Simulation summary

1. Ba3ThB24 in Im-3m, interstitial H: r²SCAN H–host binding energy for a single guest atom -1.31 eV, volume change on inserting one H atom 3.8 Å³, H-induced change in net cell magnetic moment (one atom added) 0.00 Bohr magnetons
2. 4H-SiC: the study of doping limits (r2SCAN, against HSE06's band edges) E<sub>pin</sub>(p-type) − E<sub>VBM</sub> -0.67 eV, depth of the n-type pinning level below the bottom of the conduction band -1.26 eV, max(n-type doping limit below CBM, p-type doping limit above VBM) -0.67 eV
3. rhombohedral ZrFe<sub>3</sub> in R-3m, (11-20) face: r²SCAN E<sub>surf</sub> 2.42 J/m2
4. orthorhombic TiRu<sub>7</sub>O<sub>16</sub> in Immm: r²SCAN mean atomic volume 10.5 Å^3/atom
5. triclinic CoSc<sub>9</sub>Ga<sub>2</sub>Ta<sub>3</sub>Nb<sub>9</sub>O<sub>48</sub> in P1: r²SCAN (remark: the magnetic order is undecided) maximum local moment m<sub>max</sub> 2.90 Bohr magnetons, magnetic polarization J 0.06 T, magnetic energy difference ΔE = E<sub>other</sub> − E<sub>FM</sub> (lowest-energy other order) 0.0 meV per magnetic atom
6. trigonal IrS<sub>2</sub> in P-3m1: optB86b-vdW density 8.23 g cm⁻³, formation energy with respect to competing phases 121 meV per atom, electronic density of states at the Fermi level N(E<sub>F</sub>) 0.48 per eV per atom [observed: IrS2 (Pnma): density 8.43 g/cm³ (298 K)]
7. tetragonal Nb<sub>2</sub>V<sub>2</sub>N<sub>5</sub> in I4<sub>1</sub>/a: r²SCAN maximum local moment m<sub>max</sub> 0.79 Bohr magnetons, magnetic polarization J 0.00 T, modulus of the electron spin polarization P(E<sub>F</sub>) 0.00 %, magnetic energy difference ΔE = E<sub>other</sub> − E<sub>FM</sub> (lowest-energy other order) -41 meV per magnetic atom
8. NdAlO3 in R-3c: DD-r2SCANH (remark: 4f levels left out) computed band-gap energy 6.76 eV
9. rhombohedral AgAl<sub>15</sub>O<sub>24</sub> in R3: r²SCAN (remark: the magnetic order is undecided) maximum local moment m<sub>max</sub> 0.77 Bohr magnetons, magnetic polarization J 0.07 T, magnetic energy difference ΔE = E<sub>other</sub> − E<sub>FM</sub> (lowest-energy other order) 0.0 meV per magnetic atom
10. monoclinic FeAs<sub>3</sub> in C2/c: r²SCAN K<sub>0</sub> 93 GPa
11. rhombohedral Sc<sub>4</sub>Hf<sub>3</sub>TaN<sub>8</sub> in R-3m: r²SCAN magnetization M 0.00 μ_B/atom
12. Zr11Rh4B25 in P-3m1: r²SCAN density 6.72 g cm⁻³, formation energy with respect to competing phases 48 meV per atom, cohesive energy 6.88 eV/atom, electronic density of states at the Fermi level N(E<sub>F</sub>) 0.19 per eV per atom